Crystal  Case  Method  Remark  Result
amorphous SiO2 with 4.1 OH per nm²  C atom (in C4H12NSi; bonded to N and 3 C) of the adsorbed product of the step O-H* + SiH2(NHtBu)2 → O-SiH2(NHtBu)* + tBuNH2, coverage 0.69 per nm²  r2SCAN ΔSCF on r2SCAN+rVV10 geometries  not checked against measurements; one small patch, and a learned potential made the glass; the surface is metastable, as it has a lower form; the product may have lower forms  core-level C 1s binding-energy shift (relative to C bonded to N and 3 C in gaseous SiH2(NHtBu)2) 0.18 eV
hydroxylated α-Al₂O₃(0001), with 15.3 bridging OH per nm²  reaction O-H* + SiBr4 → O-SiBr3* + HBr (first ligand exchange), 1.37 nm² cell  transition-state theory on HSE06-D3(BJ)//r2SCAN+rVV10  r2SCAN+rVV10 missed its lab check on barriers  log10 of the rate constant of crossing the barrier in s⁻¹ (from the adsorbed state, 300 °C) 4.5; log10 of the rate constant of crossing the barrier in s⁻¹ (from the adsorbed state, 400 °C) 5.7